DFT results

| Crystal | System | Functional | Remark | Log10 of the uptake rate on oxidised TiN over that on SiO2 (150 °C) | Log10 of the uptake rate on oxidised TiN over that on SiO2 (250 °C) | Log10 of the uptake rate on oxidised TiN over that on SiO2 (350 °C) |
|---|---|---|---|---|---|---|
| TiN(111) bearing a full monolayer of O on the next N sites, one third of them capped with H, vs. amorphous SiO₂ at 4.1 OH/nm² | initial uptake of tetraisopropoxohafnium with no inhibitor, P_prec = 10 Pa | transition-state theory on optB88-vdW//r2SCAN+rVV10 (no better than guessing on published processes) | r2SCAN+rVV10 missed its lab check on sticking probabilities; first steps on ideal surfaces, not a film's selectivity; one patch of a glass that a learned potential made; the slab has a lower form; this approach missed its lab check on selectivity; uptake on oxidised TiN may be too high | 0.0 | 0.0 | 0.0 |